Computed values

With MS2, we obtain for tetragonal Sc5Ag4Sn in P4/mmm, tetragonal (remark: doubtful: it includes the strain energy of another functional's geometry) a formation energy of -0.37 eV per atom. With PBEsol, we obtain for rhombohedral CoRhAl6 in R3m, rhombohedral a volume of 14.7 Å³ per atom.